DFT results

## ScGaO3 (P63/mmc)
GLLB-SC results
hole effective mass (harmonic mean over directions): 1.355 m0

## In2GaN3 (I4/mmm), at the lattice parameters of Sc2GaN3
DFT-PBE results
hole effective mass (harmonic mean over directions): 0.882 m0

## CdZnHf4O10 (Amm2)
DFT-r2SCAN results
remark: doubtful
hole effective mass (harmonic mean over directions): 2.418 m0

## NaLi7O4 (Cm), +1% biaxial strain in the (010) plane
DFT-PBEsol results
remark: doubtful
hole effective mass (harmonic mean over directions): 2.256 m0

## AgCu7O4 (P2/m), +1.5% biaxial strain in the (010) plane
DFT-PBEsol results
remark: doubtful
hole effective mass (harmonic mean over directions): 0.885 m0

## GdInGa2O6 (Cm)
DFT-PBE results
remark: doubtful
hole effective mass (harmonic mean over directions): 2.505 m0

## SnHfO2S (P4/mmm)
DFT-PBEsol results
hole effective mass (harmonic mean over directions): 0.114 m0

## Li2TaNbO6 (R-3)
GLLB-SC results
hole effective mass (harmonic mean over directions): 2.119 m0